LaRhPtAl2 [P4/nmm] by r2SCAN -> ΔH$_f$ -1.12 eV atom⁻¹